DFT results

At the r2SCAN level, orthorhombic TaCoNiPt (space group Pmmm, #47) shows an EFG Vzz (Pt) of 5.12 ×10²¹ V/m² and an asymmetry parameter of the electric field gradient at Pt of 0.12.
According to r2SCAN with HSE06 band edges, the point defect F(P) in tetragonal BaZnPF (space group P4/nmm, #129) (optimal growth conditions for forming the defect) (remark: further charges may be stable) has an energy of formation for net charge +2 with the electron chemical potential at the VBM of 0.53 eV and an energy of formation for net charge +1 with the electron chemical potential at the VBM of 1.31 eV.
At the r2SCAN+rVV10 level, fcc Ni(100) grown on orthorhombic Bi2SiO5(100) (remark: this method failed a lab check: work of separation) shows a work of separation (WoS) of 2.02 J/m².
According to r2SCAN with spin–orbit coupling, tetragonal CoRh4ZnGa2 (space group P4/mmm, #123) has a m_orb(Rh) for M ∥ c of 0.016 Bohr magnetons and an orbital moment of Rh for a-axis magnetisation of 0.010 Bohr magnetons.
At the r2SCAN with spin–orbit coupling level, orthorhombic Ni3Pt7Cu2 (space group Fmmm, #69) shows a m_orb(Cu) for M ∥ c of -0.005 Bohr magnetons and an orbital moment of Cu for a-axis magnetisation of -0.007 Bohr magnetons.
According to r2SCAN, LaCeCu2O2Te2 (space group Pm) has a magnetization M of 0.12 μB per atom.
According to r2SCAN+U, MgNi2O4 (space group C2/m) has a volume per atom of 9.9 Å^3/atom.
At the r2SCAN level, tetragonal NiIr2Cu (space group P4mm, #99) shows an EFG Vzz (Ni) of 0.43 ×10²¹ V/m², a magnitude of CQ(Ni) of 1.68 MHz and a position of the highest-frequency peak in the nickel NQR spectrum of 0.838 MHz.
At the r2SCAN+rVV10 with HSE06 band edges level, tetragonal Ba2HfS4(001) on a cubic PbS(100) substrate (remark: this method missed its lab check) shows a CBO (Ba2HfS4 − PbS) of 0.90 eV.
At the HSE06 level, F on S's site in IrSbS (space group Pbca) (remark: further charges may be stable) shows an E(+1/0) - E_VBM of 1.26 eV, an E_CBM - E(+1/0) of 0.82 eV, an E(0/-1) - E_VBM of 1.57 eV and an E_CBM - E(0/-1) of 0.51 eV.
At the HSE06 with spin–orbit coupling level, n-type conduction in trigonal Bi2In2Se5 (space group P-3m1, #164) shows a maximum S²σ/τ at room temperature of 3.2 ×10¹⁰ W/(m K² s).
According to r2SCAN with spin–orbit coupling, La4As2O4S5 (space group P1) has an intrinsic carrier density at 900 K of 2e+15 cm⁻³.